DFT results

We ran DFT-r2SCAN on ZrIn3SiTe in #129 and found that its heat of formation is -0.42 eV atom⁻¹.
We ran DFT-r2SCAN on ZrNbN2 in R-3m and found that its heat of formation is -1.53 eV atom⁻¹.
We ran DFT-r2SCAN on NaRhIrAs2 in I-4m2 and found that its heat of formation is -0.53 eV atom⁻¹.
We ran DFT-r2SCAN on Rb5Lu3F14 in #128 and found that its heat of formation is -3.75 eV atom⁻¹.